First-principles data

Crystal & Symmetry & Case & Functional & Remark & Result \\
\hline
Ir(CH$_2$CHCH$_2$)(CO)$_3$* + O* → Ir(CH$_2$CHCH)(CO)$_3$* + OH* on Ir(111) & - & - & rev-vdW-DF2 & this method puts whole depositions too far uphill; a bond is so stretched that an adsorbate may be little more than its pieces; a ligand is bound by another atom than usual & reaction energy (each species adsorbed separately) 0.29 eV \\
beta-Si3N4 & P63/m & O on N's site, 2c (on the threefold axis) N site, charge +1 & GGA-PBEsol & - & on-site force constant of O (softest direction) 9.0 eV/Å²; on-site force constant of O (intermediate direction) 20.9 eV/Å²; on-site force constant of O (stiffest direction) 20.9 eV/Å² \\
amorphous In-Ga-Zn oxide (In:Ga:Zn = 4:2:3) & - & O atom (bonded to 1 In and 2 Ga; 3.27 Å from the defect) at interstitial H (charge +1; as a hydroxyl; nearest metals Zn at 2.5 Å, Zn at 2.7 Å, Zn at 2.8 Å, In at 2.9 Å and Ga at 3.6 Å) & HSE06 on r²SCAN geometries & such values missed their lab check; a learned potential made the glass; the sign means little, as η is near 1 & quadrupole coupling C_Q of ¹⁷O 5.27 MHz \\
bond scission in Si$_2$H$_6$* yielding SiH$_3$SiH$_2$* + H* on Si-terminated TiSi(210) (axes chosen so that b < c < a) & - & - & harmonic transition-state theory on r²SCAN+rVV10//rev-vdW-DF2 & the same calculation in rev-vdW-DF2 missed its lab check on barriers; the barrier may be far too high, as the path may not begin at the reactant's lowest pose & log10 of the backward rate constant in s⁻¹ (300 °C, per site at unit coverages) 6.0; log10 of the reaction probability per collision from the gas (300 °C) 0.0 \\
9R Li & R$\bar{3}$m, rhombohedral & r2SCAN structure & GGA-PBEsol & - & product ρλ of resistivity and mean free path (constant mean free path, along a) 9.89 ×10⁻¹⁶ Ω m²; product ρλ of resistivity and mean free path (constant mean free path, along c) 9.75 ×10⁻¹⁶ Ω m²; product ρλ of resistivity and mean free path (constant mean free path, from the conductivity's mean over directions) 9.84 ×10⁻¹⁶ Ω m² \\
a-SiO$_2$ with a surface OH coverage of 4.1 per nm² & - & reaction O-H* + Hf(OiPr)4 → O-Hf(OiPr)3* + iPrOH (Hf(OiPr)4 = tetraisopropoxohafnium) at a full inhibitor layer of acetic acid (bound by AcOH + OH* → C2H3O2* + H2O; 3.4 per nm²), 1.45 nm² cell & ωB97M-V//r²SCAN+rVV10 & not checked against measurements; one patch of a glass that a learned potential made; the slab has a lower form & reaction energy (from the separated reactants to the adsorbed products) -1.37 eV \\
HI adsorbate on the Al termination of θ-CuAl$_2$(001) with an existing fluorine adlayer of 10.9 atoms nm⁻² & - & 1.46 nm² cell & RPBE//rev-vdW-DF2 & the same calculation in rev-vdW-DF2 missed its lab check on clean surfaces; the surface itself rearranges; the layer rearranges into a lower form than its reference; the search may have missed a lower arrangement of the layer; may include a further rebuilding of the surface & adsorption energy (negative if bound) 0.43 eV \\
bare (0001)-oriented Ru & - & loss peak (mostly the symmetric C-H stretch of CH3 bonded to Si) in the infrared difference spectrum (after less before, reacting groups only, field normal to the surface, 20 cm-1 line width) of the step Cl* + SiMe3* → SiMe3Cl (earlier: SiMe3Cl dissociates at its bond to Cl), 1.0 nm² cell & r²SCAN+rVV10 & not checked against measurements; the product may have lower forms & infrared intensity lost (per cell, as that of one line of the same height) 6.1 km/mol \\
protonolysis reaction Al(CH$_3$)$_2$Cl(g) + HCOOH(g) → Al(HCOO)(CH$_3$)Cl(g) + CH$_4$(g) & - & - & ωB97X-D3(BJ) & - & reaction entropy at 298 K and 1 bar -47.2 J/(mol K); zero-point contribution to the reaction enthalpy 1.8 kJ/mol \\
wurtzite AlN & P6$_3$mc, hexagonal & vacancy on the Al sublattice, charge -2, spin 1/2, about Cs symmetry, nucleus: Al with 4 N at 1.88 to 1.90 Å, 4.62 Å from the atom with the most spin, mean of 2 alike & HSE06 & - & net spin on the atom (in its Voronoi cell) 0.003 electrons; net p spin on the atom (in its PAW sphere) 0.002 electrons; net d spin on the atom (in its PAW sphere) 0.001 electrons \\
the reaction SiI3N(CH3)2* → SiI2N(CH3)2* + I* on Si-terminated TaSi2(10-12) & - & - & harmonic transition-state theory on r²SCAN+rVV10//rev-vdW-DF2 & the same calculation in rev-vdW-DF2 missed its lab check on barriers & log10 of the forward rate constant in s⁻¹ (200 °C) 9.8; log10 of the forward rate constant in s⁻¹ (300 °C) 10.2; log10 of the forward rate constant in s⁻¹ (400 °C) 10.4; log10 of the reaction probability per collision from the gas (300 °C) -0.9 \\
a free-standing (001) film of 7 cation layers cut from α-PbO2-type (Pbcn) TiO2 & - & indexed on a 4.5 × 5.5 × 4.9 Å cell, bare & r²SCAN on r²SCAN+rVV10 geometries & not checked against measurements & surface energy (mean of both faces) 1.32 J/m²; magnitude of the difference between its faces' vacuum levels 0.00 eV \\
amorphous InGaZnO_x (In/Ga/Zn molar ratio 1/4/1) & - & Ga atom (neighbours O at 1.86, 1.87 and 1.88 Å; H at 1.62 Å; nearest metal Ga at 3.01 Å; 1.62 Å from the defect) at an O vacancy holding one H (charge -1; as H on metal; the missing O was bonded to 3 Ga; nearest metals Ga at 1.8 Å, Ga at 2.2 Å, Ga at 2.4 Å, Ga at 2.8 Å and Zn at 3.2 Å) & r²SCAN & such values missed their lab check; a learned potential made the glass; it may ionize in a larger cell; metals trap two of the electrons, and in HSE06 such forms are almost never as stable as charge +1 & quadrupole coupling C_Q of ⁷¹Ga 17.8 MHz; field-gradient asymmetry η 0.63 \\
a (100) superlattice of anatase TiO2 and ZrO2 & - & 1 and 1 cation planes in turn, stress-free, space group P21/m, the ideal anatase cell's axes & GGA-PBEsol & the same calculation in r2SCAN+rVV10 missed its lab check & soft-mode frequency along a 162 cm-1; soft-mode frequency along b 50 cm-1; soft-mode frequency along c 295 cm-1; soft-mode share of the ionic permittivity along a 0.10; soft-mode share of the ionic permittivity along b 0.23; soft-mode share of the ionic permittivity along c 0.10 \\
gaseous SiHCl2 & - & name: dichlorosilyl radical & ωB97M-V//ωB97X-D3(BJ) & - & change in the cation's energy on relaxing from the neutral's geometry -1.16 eV; change in the anion's energy on relaxing from the neutral's geometry -0.89 eV \\
cleavage of the Ge-H bond in Ge(GeH$_3$)(OH)$_2$-H (Ge cluster model) by aqueous OH⁻ & - & 3 further explicit waters, etchant at 1 mol/L, associative path & ωB97M-V/SMD//B3LYP-D4 & this method missed its lab check; ωB97M-V's barriers for Ge and SiGe are far above those from measured etch rates & Gibbs energy barrier at 25 °C (largest rise from the reactants or any minimum reached first) 95.0 kJ/mol; log10 of the Eyring rate per bond in s⁻¹ (25 °C, 1 mol/L of etchant) -3.9; log10 of the second-order Eyring rate constant per bond in L mol⁻¹ s⁻¹ (25 °C, dilute limit) -3.9 \\
wurtzite GaN & P6$_3$mc, hexagonal & H dopant on a N site, neutral, H relaxed off the site, like an interstitial beside a vacancy, 1e20 defects/cm³, averaged over directions & r²SCAN + T-matrix and Boltzmann transport & this method missed its lab check & lattice thermal conductivity at 200 K 108 W/(m K); lattice thermal conductivity at 400 K 67.5 W/(m K); lattice thermal conductivity at 600 K 51.8 W/(m K) \\
bare (110) face of molybdenum & - & full inhibitor layer of thiophene (bound by thiophene → C4H4S*), 1.54 nm² cell, 2.6 molecules per nm² & r²SCAN+rVV10 & a denser layer of further products may form & diameter of the widest opening once the most weakly held molecule is removed 5.4 Å; fraction of the surface covered by the molecules' van der Waals spheres 0.85; diameter of the widest opening 1.5 Å; mean height of the molecules' top atoms above the surface 3.0 Å \\
AlH2(dmap) adsorbed on Cu(111) & - & dmap: 1-dimethylamino-2-propoxide & optB88-vdW//rev-vdW-DF2 & the same calculation in rev-vdW-DF2 missed its lab check on binding energies; some starts fell apart, so it may be short-lived & harmonic free energy of adsorption at 10 Pa (200 °C) -0.26 eV; harmonic free energy of adsorption at 10 Pa (300 °C) 0.01 eV; harmonic free energy of adsorption at 10 Pa (400 °C) 0.28 eV \\
hydroxylated monoclinic HfO2(-111), with 2.3 terminal OH and 2.3 bridging OH per nm² & - & loss peak (mostly the O-H stretch of hydrogen-bonded OH bonded to two Hf) in the infrared difference spectrum (after less before, reacting groups only, field normal to the surface, 20 cm-1 line width) of the step O-H* + SiMe3(NMe2) → O-SiMe3* + HNMe2, 1.3 nm² cell & r²SCAN+rVV10 & such values missed their lab check in r2SCAN+rVV10; the product may have lower forms & harmonic wavenumber 3111 cm-1 \\
amorphous Hf2Si2O5N2 & - & reaction Si-N + HF → Si-F + H-N of one molecule with one Si-N bond, at one 1.7 Å bond picked as typical, with the attacked Si bonded to 2 O and 2 N, and the leaving N to 3 Si at angles of 122° and 123° to the bond & rev-vdW-DF2 on r²SCAN+rVV10 geometries & the same calculation in r2SCAN+rVV10 missed its lab check on reaction energies; a learned potential made the glass; the search is unsure in glasses with a metal; the attacked bond doesn't fully break & reaction energy (from the free gas and the empty glass, negative if favourable) -0.20 eV \\
a single Ru adatom on Ta(110) with Pd in a quarter of its top layer & - & - & RPBE & not checked against measurements; the added element's arrangement is assumed & hopping diffusion barrier in the easiest direction 1.123 eV; barrier for exchange with a surface atom 1.012 eV \\
threefold-coordinated Si atom (O_3≡Si•) near the interface of SiO$_2$ on polar 4H-SiC faces & - & 4.6 Å into the amorphous SiO2 from interface 1, the Si face, (0001), of 4H-SiC against SiO2, total charge 0, reaction: Si-H + NH3 → Si-NH2 + H2 & HSE06 & one path at one site in one model; an end point may not be fully relaxed; more than one step, with one saddle converged; not checked against measurements & reverse barrier 2.38 eV \\
amorphous InGaZnO_x (In/Ga/Zn molar ratio 2/1/1) & - & O atom (bonded to 2 In, 1 Ga and 1 Zn; 3.27 Å from the defect) at an O vacancy (charge 0; the missing O was bonded to 2 In, 1 Ga and 1 Zn; nearest metals Zn at 1.4 Å, In at 2.3 Å, In at 2.4 Å, Ga at 2.4 Å and Zn at 3.5 Å) & HSE06 on r²SCAN geometries & such values missed their lab check; a learned potential made the glass; it may ionize in a larger cell & quadrupole coupling C_Q of ¹⁷O 4.46 MHz \\